r²SCAN predicts that a Zn atom (bonded to 5 O; 3.48 Å from the defect) at interstitial H (charge +1; as a hydroxyl; nearest metals Zn at 2.5 Å, In at 2.8 Å, In at 2.8 Å, Ga at 3.0 Å and In at 3.1 Å) in a-InGaZnO4 model prepared by cooling at 270 K/ps (remark: not checked against measurements; a learned potential made the glass; without the cell's charged background, about 0.2 eV higher per unit of positive charge; with the core hole its sign may differ) has an initial-state Zn 1s core-level shift (CLS) from the mean Zn binding energy in the defect-free film of -0.09 eV and an initial-state Zn 1s core-level binding energy shift relative to the same atom in the defect-free structure of 0.09 eV. r2SCAN on r2SCAN+rVV10 geometries predicts that a surface Co atom (bonded to 9 Co, and to Al of the adsorbate; level with the adsorbate-free surface's top heavy atom; one of 3 alike) beside reacted AlCl3 (split into AlCl (on Co) and 2 × Cl (on Co)) on adsorbate-free Co (0001) facet (coverage 1.19 per nm²) (remark: other products may be lower) has a ground-state Bader charge of Co of -0.43 e, a Bader charge of Co with the core hole (hole charge included) of -0.42 e, a ground-state local spin moment of Co of 1.65 μB and a spin magnetic moment localised on the cobalt site with the core-level vacancy present of 0.38 μB. RPBE//rev-vdW-DF2 gives loss of one I atom from adsorbed SiI2CH3 to the surface, forming SiICH3* and I*, on Si-terminated Mo3Si(110) (remark: not checked against measurements) a reaction energy relative to isolated adsorbed species, without coadsorbate interactions of -0.05 eV. HSE06 gives epsilon-InAu3 (with the a axis shorter than b) (remark: not checked against measurements) a Fermi surface area (both spin channels included) of 32.5 Å⁻², a Fermi velocity averaged over the Fermi surface of 14.9 ×10⁵ m/s and a DOS at E_F of 0.259 states/(eV atom). HSE06 predicts that a P_Si-H_i pair in beta-Si3N4 (charge -1, spin 1/2, about C1 symmetry) (remark: this charge is never the stable one) has a sum of H atomic spin populations of 0.00 electrons, a sum of N atomic spin populations of 0.31 electrons, a sum of P atomic spin populations of 0.60 electrons and a sum of Si atomic spin populations of 0.09 electrons. r2SCAN+rVV10 on rev-vdW-DF2 geometries predicts that an ordered monolayer of the phosphonic acid C18H39O3P (R-PO(OH)2 → RPO3H* + ½ H2, R = octadecyl) on Ag(111) (clean surface) (4.63 molecules per nm², 1 per cell) (remark: not checked against measurements) has a per-molecule reaction energy ΔE_r (from the uncoated surface and gaseous reactant, ΔE_r < 0 favorable) of -2.81 eV and a substrate work function before coating of 4.53 eV. non-spin-polarized r2SCAN+rVV10//rev-vdW-DF2 gives the surface reaction RhCl(CO)(ads) → RhCl(ads) + CO(ads) on RhAl(110) (remark: the same calculation in rev-vdW-DF2 missed its lab check; these minima needn't be the lowest) an E_TS − E_min, with min the local minimum just before the transition state of 0.843 eV and an intrinsic reverse barrier from the local minimum adjoining the transition state on the product side of 0.211 eV. HSE06 on r2SCAN+rVV10 geometries gives a freestanding GaN thin film with (0001) orientation and 2 cation layers derived from the wurtzite structure (P63mc) (bare, faces named by its polarization as cut) (remark: not checked against measurements; the film left that phase as it relaxed, and what it became depends on the search; the k-mesh can miss a band edge) an IE (positive polar face) of 6.17 eV, an IP (P⁻ surface) of 6.17 eV, an E_vac − E_CBM at the positive polar face of 2.33 eV, a depth of the conduction band minimum below the vacuum level of the negative polar face of 2.33 eV and a computed band gap (counting any surface states) of 3.85 eV. r2SCAN with HSE06 band edges + a polaron self-interaction correction predicts that a Cu_Cd center in zinc-blende CdS (remark: such peaks were too low in GaN; this method missed its lab check on levels) has an E_em (radiative e⁻ capture, initial charge 0) of 0.41 eV. r2SCAN+rVV10 gives perovskite SrTiO3:Hf (1 Hf_Ti per 4 f.u.) ((001) film at -2% biaxial strain, space group P4) (remark: not checked against measurements; for one orientation of the dopants) an O-projected weight of the valence band edge of 0.97 and a normalized projection of the CBM onto Ti atoms of 0.96. transition-state theory on r2SCAN+rVV10 gives HfCl4 adsorbed on a full inhibitor layer of butylphosphonic acid (bound by BuPO3H2 → PC4H10O3* + ½ H2; 5.7 per nm²) on bare (0001) face of ruthenium (1.57 nm² cell, gas at 10 Pa) (remark: not checked against measurements; the reference layer relaxed to a lower form; with estimated vibrations) a lg θ_eq for molecular adsorption at 250 °C, with no reactions considered of -8.3. r2SCAN+rVV10 predicts that the reaction O-H* + Hf(MeCp)2Me(OMe) → O-Hf(MeCp)Me(OMe)* + MeCpH (first ligand exchange) on hydroxylated m-HfO2(-111), OH_t = 2.3 nm⁻² and OH_br = 2.3 nm⁻² (t = terminal, br = bridging) (1.31 nm² cell) (remark: crowded by its periodic images) has a Bader partial charge of the reacting hydrogen atom at the transition state of 0.40 e and a Bader partial charge of the reacting hafnium atom at the transition state of 2.51 e. r²SCAN gives an O atom (bonded to 1 In, 1 Ga and 1 Zn; 2.92 Å from the defect) at interstitial H (charge -1; as H on metal; nearest metals Zn at 1.7 Å, Zn at 1.7 Å, Zn at 2.4 Å, Zn at 3.1 Å and In at 3.1 Å) in amorphous 1:3:2 indium-gallium-zinc oxide (remark: such values missed their lab check; a learned potential made the glass; usually not the lowest form at this charge) a ¹⁷O NMR quadrupolar coupling parameter C_Q of 4.08 MHz and a η_Q of 0.87. rev-vdW-DF2 gives 3-hexyne adsorbed on bare W(110) (coverage 0.88 per nm², intact) a shortest bond from adsorbate C to surface W of 2.15 Å. HISS predicts that H interstitial near the m-HfO2(001)/a-SiO2 interface (0.5 Å into the amorphous SiO2 from interface 2, bonded to 1 O at charge +1, bonded to 2 Hf at charge -1, Fermi level at the VBM of monoclinic HfO2, against H2 molecules) (remark: one site in one model; not checked against measurements) has an E^f (q = +1) of -4.51 eV and an E^f (q = -1) of 5.13 eV. r2SCAN+rVV10 gives the reaction RuCp2 → C10H9Ru* + H* (by C-H scission; RuCp2 = bis(cyclopentadienyl)ruthenium) on bare Mo(110) (1.12 nm² cell) (remark: this method missed its lab check on barriers; crowded by its periodic images) a TS energy relative to separated reactants of -3.33 eV.